| formula | space group | case | theory | result |
|---|---|---|---|---|
| beta-Ga2O3 | - | Cd incorporated on the Ga sublattice, octahedral Ga site, charge -1 | DFT-PBEsol | Cd self-force constant along the softest principal axis 8.6 eV/Å²; middle eigenvalue of the on-site force-constant matrix of Cd 14.8 eV/Å²; on-site spring constant k_max of cadmium in the direction of greatest stiffness 16.4 eV/Å² |
| zinc-blende GeSi | F-43m | Cd on Si's site, ordered model, charge -2 | DFT-PBEsol | Cd self-force constant (same in all directions) 8.9 eV/Å² |